Simulation summary

Compound & Space group & System & Method & Bulk modulus [GPa] \\
\hline
tetragonal iron copper beryllium silicide Fe3CuBe2Si2 & P-4m2 & non-spin-polarized & DFT (r2SCAN) & 223 \\
YRh2Sn & Fm-3m & - & DFT (r2SCAN) & 146 \\
K3Au3Bi2 & R-3m & - & r2SCAN+rVV10 & 24 \\
tetragonal intermetallic GdAg2 & I4/mmm & - & r2SCAN+rVV10 & 84 \\
pyrite-type CdO2 & - & - & DFT (r2SCAN) & 127 \\
trigonal NaClO4 & P3121 & - & DFT (PBE) & 11 \\
monoclinic Cs3Zn4Sb5O18 & C2 & - & r2SCAN+rVV10 & 57 \\
CsTaS3 & Pnma & - & r2SCAN+rVV10 & 17 \\
V5Mo3MnSn & Cm & - & DFT (PBE) & 205 \\
orthorhombic potassium titanium vanadium oxide KTiVO5 & Pmn21 & - & r2SCAN+rVV10 & 41 \\
hexagonal tungsten rhenium carbide WRe2C & P-6m2 & - & DFT (r2SCAN) & 378 \\
Ra2CdAs2 & Pnma & - & r2SCAN+rVV10 & 32 \\
orthorhombic gadolinium thallium carbide Gd7Tl3C2 & Cmmm & - & DFT (r2SCAN) & 68 \\
TiNbIr3Zn & P4/nmm & - & DFT (r2SCAN) & 254 \\
Sr3Si2O7 & I4/mmm & - & DFT (r2SCAN) & 167 \\
tetragonal intermetallic LaAuGa3 & I4mm & - & DFT (r2SCAN) & 89 \\
orthorhombic palladium gold oxide PdAu2O4 & Immm & - & r2SCAN+rVV10 & 105 \\
MoCrB4 & R3m & - & DFT (r2SCAN) & 304 \\
monoclinic cesium palladium silver arsenide CsPdAgAs2 & P21/m & - & DFT (r2SCAN) & 22 \\
monoclinic yttrium rhodium hydride YRh2H6 & C2/m & - & DFT (r2SCAN) & 121 \\
tetragonal lithium nickel silicide LiNi2Si2 & I4/mmm & - & DFT (r2SCAN) & 119 \\
LiScZn2Sn2 & P3m1 & no spin & DFT (r2SCAN) & 63 \\
monoclinic potassium titanium tantalum oxide KTiTaO5 & P21/m & - & DFT (r2SCAN) & 70 \\
hexagonal gadolinium niobium boride GdNbB4 & P6/mmm & - & DFT (r2SCAN) & 220 \\